Computed values

[Stillinger-Weber (force field)] Zn4SSe2Te (Pmm2), +2.4% shear strain between [100] and [010]: energy relative to the unstrained cell = 1.055 meV/atom, shear stress = 0.597 GPa
[GGA-PBEsol] rhombohedral CaMgTe2 (R-3m), (0001) biaxial strain, ε_∥ = -3.6%, ε_⊥ = 0: energy relative to the unstrained cell = 26.34 meV/atom, mean in-plane stress, positive in tension = -4.458 GPa
[SevenNet-l3i5 (machine-learned potential)] monoclinic ordered AgInSe0.5S1.5 (C2), (001) biaxial strain, ε_∥ = +1.5%, ε_⊥ = 0: energy relative to the unstrained cell = 3.939 meV/atom, mean in-plane stress, positive in tension = 1.556 GPa
[r2SCAN meta-GGA] tetragonal ThNBr (P4/nmm), -1.5% equibiaxial strain in (001): energy relative to the unstrained cell = 4.539 meV/atom, mean in-plane stress, positive in tension = -2.220 GPa
[rVV10] Ca3Tl3SeS2Cl3 (Cm), +1% uniaxial strain along [100]: energy relative to the unstrained cell = 0.360 meV/atom, uniaxial stress, positive in tension = 0.400 GPa
[SevenNet-l3i5 (machine-learned potential)] orthorhombic ordered In0.75Al0.25As0.5Sb0.5 (Cmm2), uniaxial [010] strain of +0.5%: energy relative to the unstrained cell = 0.122 meV/atom, uniaxial stress, positive in tension = 0.255 GPa
[PET-OMat-S+D3(BJ) (machine-learned potential)] tetragonal Cd2ZnSeTe2 (I-4m2), +3.6% [001]/[100] shear strain: energy relative to the unstrained cell = 2.618 meV/atom, shear stress = 0.792 GPa
[SevenNet-0 (machine-learned potential)] monoclinic YScAg4 (C2/m), +0.5% equibiaxial strain in (010): energy relative to the unstrained cell = 0.223 meV/atom, mean in-plane stress, positive in tension = 0.339 GPa
[PET-MAD-S 1.6 (machine-learned potential)] trigonal Mg5ZnS2Te4 (P3m1), -1.2% equibiaxial strain in (0001): energy relative to the unstrained cell = 2.159 meV/atom, mean in-plane stress, positive in tension = -1.006 GPa
[SevenNet-0 (machine-learned potential)] tetragonal RbK2ReO4 (I-4), -1.6% equibiaxial strain in (001): energy relative to the unstrained cell = 1.611 meV/atom, mean in-plane stress, positive in tension = -0.748 GPa
[PET-MAD-S 1.6+D3(BJ) (machine-learned potential)] trigonal WSTe (P-3m1), +2.4% equibiaxial strain in (0001): energy relative to the unstrained cell = 13.05 meV/atom, mean in-plane stress, positive in tension = 3.902 GPa
[rev-vdW-DF2] 3R-InSe, uniaxial [1-100] strain of +3%: energy relative to the unstrained cell = 4.070 meV/atom, uniaxial stress, positive in tension = 1.504 GPa
[GGA-PBEsol] beta-TaNO (P21/c), -1% biaxial strain in the (001) plane: energy relative to the unstrained cell = 3.753 meV/atom, mean in-plane stress, positive in tension = -5.748 GPa
[r2SCAN+rVV10] powellite (CaMoO4), uniaxial [001] strain of +2%: energy relative to the unstrained cell = 1.553 meV/atom, uniaxial stress, positive in tension = 2.195 GPa
[PET-OMat-S (machine-learned potential)] rhombohedral Ga3VO7 (R3m), +1% equibiaxial strain in (11-20): energy relative to the unstrained cell = 1.602 meV/atom, mean in-plane stress, positive in tension = 2.049 GPa
[PET-OMAD-S+D3(BJ) (machine-learned potential)] wurtzite GaN, +6.75% [11-20]/[1-100] shear strain: energy relative to the unstrained cell = 16.12 meV/atom, shear stress = 6.872 GPa
[GGA-PBEsol] α-Zr2N2S, uniaxial [0001] strain of -1.6%: energy relative to the unstrained cell = 2.480 meV/atom, uniaxial stress, positive in tension = -3.429 GPa
[EAM (force field)] orthorhombic Zr2Co2Ag (Immm), (001) biaxial strain, ε_∥ = +1.5%, ε_⊥ = 0 (remark: doubtful: it relaxed to a cell whose proportions differ from the given one's by over 8%): energy relative to the unstrained cell = 6.738 meV/atom, mean in-plane stress, positive in tension = 4.119 GPa
[Tersoff (force field)] tetragonal Ge5Si (I-4m2), +1.6% equibiaxial strain in (001): energy relative to the unstrained cell = 5.259 meV/atom, mean in-plane stress, positive in tension = 2.340 GPa
[GGA-PBEsol] InAl2P2Sb (Cm), +2.4% uniaxial strain along [100], other dimensions held: energy relative to the unstrained cell = 5.520 meV/atom, uniaxial stress, positive in tension = 2.973 GPa
[GGA-PBEsol] CsK4H5 (C2/m), -1.5% biaxial strain in the (001) plane: energy relative to the unstrained cell = 1.022 meV/atom, mean in-plane stress, positive in tension = -0.469 GPa
[r2SCAN meta-GGA] rhombohedral ordered In0.2Al0.8P0.8As0.2 (R3m), uniaxial strain ∥ [1-100]: +2%, transverse dimensions constant: energy relative to the unstrained cell = 4.073 meV/atom, uniaxial stress, positive in tension = 2.932 GPa
[GGA-PBEsol] chalcopyrite ZnGeP2 (I-42d), (001) biaxial strain, ε_∥ = -1.5%, ε_⊥ = 0: energy relative to the unstrained cell = 5.446 meV/atom, mean in-plane stress, positive in tension = -3.055 GPa
[GGA-PBEsol] monoclinic K2Li2ThO4 (C2/m), -0.75% equibiaxial strain in (001): energy relative to the unstrained cell = 0.604 meV/atom, mean in-plane stress, positive in tension = -0.801 GPa